Simulation summary

r2SCAN meta-GGA gives the cubic Laves phase ThOs2 (311) surface a surface energy σ of 2.1 J m⁻².
r2SCAN meta-GGA gives the Pd1 Si3 Y2 (10-11) surface [P6/mmm, hexagonal] a surface energy σ of 1.5 J m⁻².
r2SCAN meta-GGA gives the (11-20) surface of Mn2(CN2)N [R-3m] a surface energy σ of 0.9 J m⁻².
r2SCAN meta-GGA predicts that the (114) surface of Ti2NbAl [I4/mmm] has a surface energy σ of 2.1 J m⁻².